Calculated properties

We ran r2SCAN meta-GGA on interstitial Ir in beta-Si3N4 (overall spin moment 1 μB when the defect charge is -2, 0 μB when it is -3, metastable arrangement when it is -3) (remark: one charge is never the lowest (negative U); such energies were too low in their lab check) and found that its vertical emission energy for recombination of a conduction band electron with the defect in charge state -2 is 0.61 eV, its vertical photoionization energy for electron emission from charge state -3 is 1.93 eV, its vertical photoluminescence energy for hole capture at charge -3 is 3.06 eV and its vertical hole photoionization energy of the defect in charge state -2 is 4.38 eV.
We ran r2SCAN+rVV10 on a free-standing (100) film of 6 cation layers cut from body-centred tetragonal (P42/mnm) GaN (indexed on a 5.5 × 5.5 × 3.2 Å cell, 2×1 cell, with 2 HF taken up on each face per 35 Å² cell) (remark: the same calculation in HSE06 missed its lab check; sensitive to the arrangement of H; the k-mesh can miss a band edge) and found that its ionization energy (IE) from the bulk VBM to the mean vacuum level of the two faces is 8.09 eV.
When the reaction O-H* + MoOF4 → O-MoOF3* + HF on OH-terminated amorphous HfO2 (6.7 OH nm⁻²) (surface cell area 1.19 nm², p = 10 Pa) is calculated with transition-state theory on HSE06-D3(BJ)//r2SCAN+rVV10 (remark: r2SCAN+rVV10 missed its lab check on sticking probabilities; includes a rearrangement of the surface; one patch of a glass that a learned potential made; the adsorbed molecule has a nearly broken bond; the products lie above the transition state; the saddle covers only part of the step), the lg(r_net / s⁻¹) per site, competing pathways excluded, T = 150 °C is 1.9, the lg(r_net / s⁻¹) per site, competing pathways excluded, T = 250 °C is 4.1, the lg(r_net / s⁻¹) per site, competing pathways excluded, T = 350 °C is 4.2 and the lg(r_net / s⁻¹) per site, competing pathways excluded, T = 450 °C is 4.2.
When the gas-phase dissociative ionization e⁻ + SeMe(SMe) → SeMe + SMe⁺ + 2 e⁻ is calculated with r2SCAN-D4//ωB97X-D3(BJ) (remark: not checked against measurements), the minimum energy thermochemically required for the reaction at 0 K is 11.42 eV.
We ran r2SCAN+rVV10 on S-substitutional Cr in freestanding ML 2H-WS2 (remark: not checked against measurements) and found that its neutral defect formation energy referenced to bcc Cr and α-S is 4.17 eV.
When substitutional Li on the In site in ZnInGaO4 (R3m) is calculated with HSE06 hybrid DFT (remark: this charge state isn't settled), the dNN(Li–O) at q = +2 is 1.84 Å, the Δr(Li) from the lattice site, q = +2 is 0.79 Å, the dNN(Li–O) at q = +1 is 1.89 Å, the Δr(Li) from the lattice site, q = +1 is 0.58 Å, the dNN(Li–O) at q = -1 is 2.00 Å and the Δr(Li) from the lattice site, q = -1 is 0.29 Å.
When a freestanding HfO2 membrane with (-111) faces and 6 cation layers, derived from the monoclinic P21/c polymorph (bare, doped with 1 Nb for Hf and 1 N for O per 44 Å² cell, dopants in the second cation layer) is calculated with r2SCAN+rVV10 (remark: this method missed its lab check), the segregation energy from the film's middle (negative if favorable) is -0.154 eV per Nb.
We ran CCSD(T)//ωB97X-D3(BJ) on the gas-phase dissociative electron attachment e⁻ + B(allyl)Cl2 → BCl2⁻ + allyl (remark: not checked against measurements) and found that its minimum energy thermochemically required for the reaction at 0 K is 2.39 eV.
When the reaction O-H* + Hf(NO3)4 → O-Hf(NO3)3* + HNO3 on amorphous MoO3 slab with a surface OH density of 4.1 per nm², modeling the native oxide on molybdenum (1.46 nm² surface unit cell) is calculated with r2SCAN+rVV10 (remark: this method missed its lab check on barriers; one patch of a glass that a learned potential made), the Ea from the adsorbed state is 0.58 eV and the transition-state energy referenced to the reactants at infinite separation is -0.68 eV.
We ran DD-r2SCAN on interstitial Sc in Si-I (spin magnetic moments of 2 and 3 μB in charge states +1 and 0, respectively) (remark: the spin is unsure) and found that its (0/+) charge transition level above the VBM is 0.87 eV and its donor ionization energy (0/+) is 0.28 eV. As measured, Si (Fd-3m) has a defect level below the conduction band of 0.21 eV (for Sc, donor, interstitial, DLTS).
When Ce-doped rutile TiO2 (2 Ce replacing Ti in 8 formula units) (single SQS, zero stress, space group P1, ideal rutile axes with a ≤ b) is calculated with GGA-PBEsol (remark: the same calculation in PBEsol on the r2SCAN+rVV10 structure missed its lab check; the rutile cell is partly reconstructed), the a-axis high-frequency permittivity ε∞ is 6.71, the optical dielectric constant along the b axis is 6.66 and the ε∞ along c is 8.04.
When an O atom (bonded to 4 In at 2.12 to 2.26 Å) in amorphous In2O3 (defect-free, quenched sample 4) is calculated with HSE06 on r2SCAN geometries (remark: such values missed their lab check; a learned potential made the glass), the C_Q (e²qQ/h) of ¹⁷O is 1.51 MHz.